First-principles data

ωB97M-V//r²SCAN+rVV10 gives HCl adsorbed on α-cristobalite SiO2(101) with 4.9 Cl per nm² (coverage 0.61 per nm², intact) (remark: not checked against measurements) a ΔE_ads (negative means binding) of -0.19 eV.
r²SCAN+rVV10 predicts that GaCl3 on the bare p(2×2)-reconstructed Si(100) surface with buckled dimers (adsorbed without dissociation, 0.85/nm²) (remark: this method missed its lab check; partly dissociated, with a bond stretched by over 18%; counts from the monomer, though the vapour can be largely dimers; at best metastable, as a reacted form is lower in r2SCAN+rVV10) has a ΔE_ads (negative means binding) of -2.61 eV.